Simulation summary

Within r2SCAN, the (001) face of tetragonal NbAs (I4_1md) is found to have a surface formation energy of 2.11 J/m².

rhombohedral NiTe (R-3m) was studied in r2SCAN+rVV10, where its calculated density equals 7.37 g/cc, its energy relative to competing phases equals 26 meV/atom, its E_coh per atom equals 3.89 eV atom⁻¹ and its DOS at the Fermi level equals 0.68 per eV per atom. In experiments on NiTe (P63/mmc), the cohesive energy is 660 kJ/mol (heats of formation). In experiments on NiTe (imgreite, P63/mmc), the density is 8.47 g/cm³ (calculated from X-ray cell).

Within r2SCAN, trigonal SrGeTeO6 (P312) is found to have a calculated density of 5.25 g/cc, an energy relative to competing phases of -62 meV/atom and an E_coh per atom of 4.74 eV atom⁻¹.

monoclinic Cu2Al2TeSe3 (C2) was studied in r2SCAN, where its calculated bandgap energy equals 1.38 eV.

Within r2SCAN, V_N^× in orthorhombic La2WN3 (Immm) is found to have a total magnetic moment difference (cell with one vacancy minus perfect cell) of 1 μB.

RbNi2Al9 (P6/mmm) was studied in r2SCAN, where its total magnetic moment per atom equals 0.00 Bohr magnetons per atom.

orthorhombic Mn2SiO4 (Pnma) was studied in r2SCAN, where its enthalpy of formation equals -2.42 eV atom⁻¹. When it is measured, the formation enthalpy is -1727.2 kJ/mol (olivine, 298.15 K).

Within HSE06, monoclinic Ag2CdGeTeSe3 (Cm) is found to have a valence-band Nv*K* at the HSE06 level of 1.3, a smallest principal hole effective mass (HSE06) of 0.19 mₑ, a HSE06-calculated hole mass mh along the highest-mass direction of 2.76 mₑ, a smallest HSE06 direct gap between the top two valence bands near the band edge of 0.16 eV, an assured Nv*K* for holes (HSE06) of 1.3 and an assured m*_DOS,h (HSE06) of 0.52 mₑ.

Within r2SCAN, monoclinic CoNiSi2 (P2_1/m) is found to have a calculated density of 6.16 g/cc, an energy relative to competing phases of 30 meV/atom, an E_coh per atom of 5.13 eV atom⁻¹ and a DOS at the Fermi level of 0.33 per eV per atom.

tetragonal Dy5Bi4Te (I4/m) was studied in r2SCAN+rVV10, where its enthalpy of formation equals -1.24 eV atom⁻¹.

The (011) face of orthorhombic CaGa2S4 (Cccm) was studied in r2SCAN+rVV10, where its ionization potential equals 6.79 eV.

Within r2SCAN, monoclinic K2Ag4S3 (C2/m) is found to have an enthalpy of formation of -0.61 eV atom⁻¹.

triclinic Hg8Cd7IrTe8Se8 (P1) was studied in r2SCAN+rVV10, where its volume equals 30.8 Å³/atom.

The (010) face of orthorhombic CaCuIn2 (Cmcm) was studied in PBEsol, where its surface formation energy equals 0.74 J/m².

Mg3(PO4)2 (R-3m) was studied in HSE06, where its calculated bandgap energy equals 6.93 eV.

Within HSE06+D3, orthorhombic C2S2F4 (Pbca) is found to have an enthalpy of formation of -0.97 eV atom⁻¹.

Within r2SCAN+rVV10, the (20-1) face of monoclinic Cs2PbBi2 (C2/m) is found to have a surface formation energy of 0.20 J/m².

orthorhombic BaAg2SiS4 (I222) was studied in an optimally tuned hybrid with spin-orbit coupling, where its calculated bandgap energy equals 2.45 eV. In experiments on BaAg2SiS4 (tetragonal, I-42m), the band gap is 2.2 eV.

Within r2SCAN, tetragonal Fe5GaAl2 (I4/mmm) is found to have a volume of 12.5 Å³/atom.

Within DD-RSH-CAM with spin-orbit coupling, orthorhombic AgCdGaTe3 (C222_1) is found to have a calculated excess of the smallest direct bandgap over the fundamental bandgap at the DD-RSH-CAM level of 0.00 eV.

The (211) face of pyrochlore Hg2Sb2O7 was studied in PBEsol, where its WF equals 6.58 eV.

Within r2SCAN, orthorhombic Y4ZnSi3 (Pmm2) (remark: the magnetic order is undecided) is found to have a largest site-resolved magnetic moment of 0.10 μB, a μ_0M_s of 0.01 T, an absolute DOS spin polarization at EF of 10 % and an energy of the lowest non-ferromagnetic order relative to the ferromagnetic state of 0.0 meV per magnetic atom.

Within G0W0 with spin-orbit coupling, tetragonal Cd4BeTe5 (I-4) is found to have a calculated bandgap energy of 1.96 eV.

The (302) surface of BaCe2O4 (Pnma) was studied in r2SCAN, where its WF equals 2.59 eV.

Within HSE06, orthorhombic Zn2TiO4 (Pnma) is found to have a calculated smallest direct band-gap energy Eg,dir of 4.85 eV. In experiments on Zn2TiO4 (cubic inverse spinel, Fd-3m), the optical gap is 3.44 eV (direct Tauc plot, phase assigned within multiphase powder, diffuse reflectance Tauc plot).

tetragonal Nb3Te2 (I4/mmm) was studied in vdW-DF3-opt2, where its volume equals 22.3 Å³/atom.

Mg4V2O9 (P-3c1) was studied in r2SCAN, where its bulk modulus equals 169 GPa.

Within r2SCAN, the (31-1) face of monoclinic Ni3Cu4Zn (C2/m) is found to have a surface formation energy of 1.69 J/m².

The (100) face of monoclinic AgRuTe4 (P2/m) was studied in r2SCAN, where its surface formation energy equals 0.38 J/m².

rhombohedral Ca7MgZr8(BO3)16 (R-3) was studied in PBE0, where its enthalpy of formation equals -3.04 eV atom⁻¹.

Within r2SCAN, the (11-26) face of rhombohedral ErLu2Fe9 (R-3m) is found to have a WF of 3.70 eV.

Within r2SCAN, the (010) face of orthorhombic Cu2CdSnTe2S2 (Fmm2) (remark: on the CdSnS2 side of (010), nearest to S and Sn) is found to have a r²SCAN barrier height Eb for dissociative chemisorption of gaseous H2 of 0.93 eV and a r2SCAN transition-state energy for H2 dissociation of 0.93 eV.